At the r²SCAN+rVV10 level, the band of the rock of CH3 bonded to Si (mixed with the antisymmetric Si-C stretch of CH3 bonded to Si; the 2nd highest in wavenumber of 3 such; 6 modes per cell) on amorphous SiO2 with 2.1 OSiMe3/nm² and 2.1 OH/nm² (1.5 nm² cell) (remark: one small patch, and a learned potential made the glass) shows a band composition (share of the assigned motion) of 60 %.
At the r²SCAN+rVV10 level, the band of the bend of GeH bonded to B, Ge and two Si (2 modes per cell) at the reacting site after the step BH3(g) → BH2* + H* (at the two atoms of one dimer (bare Ge and bare Ge)) on pristine Si(001)(2×1) (2.4 nm² cell) (remark: the product may have lower forms) shows a band composition (share of the assigned motion) of 72 %.